TASK on r²SCAN geometries predicts that the antiphase boundary on (110) in AlSb (space group F-43m) (after sliding sideways from the ideal structure, under 2% compressive biaxial strain in the plane, repeated every 31 Å) (remark: not checked against measurements) has a calculated band gap without the fault of 1.774 eV.
r2SCAN predicts that the intrinsic stacking fault on (111) in SiC (space group F-43m) (repeated every 50 Å) (remark: not checked against measurements) has a calculated band gap without the fault of 1.723 eV.
HSE06 on r²SCAN geometries gives the 3-layer microtwin on (111) in gallium antimonide (space group F4̄3m) (both interfaces combined, period 53 Å) (remark: not checked against measurements) a calculated band gap without the fault of 0.764 eV.
HSE06 on r²SCAN geometries predicts that the embedded four-layer slab with cubic stacking on (0001) in indium arsenide (space group P6₃mc) (both interfaces combined, period 57 Å) (remark: not checked against measurements) has a calculated band gap without the fault of 0.395 eV.
HSE06 on r²SCAN geometries gives the extrinsic stacking fault (ESF) on (0001) in gallium arsenide (space group P6₃mc) (image separation of 56 Å) a calculated band gap without the fault of 1.354 eV.
HSE06 on r²SCAN geometries predicts that the 3-layer microtwin on (111) in indium phosphide (space group F4̄3m) (both interfaces combined, period 51 Å) (remark: not checked against measurements) has a calculated band gap without the fault of 1.350 eV.
HSE06 on r²SCAN geometries gives the hexagonal stacking inclusion, four layers thick, on (111) in gallium nitride (space group F4̄3m) (both interfaces combined, period 49 Å) (remark: not checked against measurements) a calculated band gap without the fault of 3.017 eV.
r2SCAN predicts that the coherent twin interface on the (111) plane in zinc selenide (space group F4̄3m) (rotational twin, periodic images 36 Å apart) (remark: not checked against measurements) has a calculated band gap without the fault of 1.875 eV.